The band of the O-H stretch of OH bonded to Ir and Si (one mode per cell) at the reacting site after the step O-H* + Ir(EtCp)(cod) → O-Ir(cod)* + EtCpH (cod = 1,5-cyclooctadiene) on SiO₂(101) (α-cristobalite, 4.9 single silanols/nm²) (1.6 nm² cell) was studied in rev-vdW-DF2 (remark: the product may have lower forms), where its average length of the stretching bonds equals 0.977 Å.